Simulation summary

[HSE06] Sr2Cd2SbAsF2 in Pmma, carriers: holes (remark: or more): hole mass in HSE06, in the heaviest direction = 50 mₑ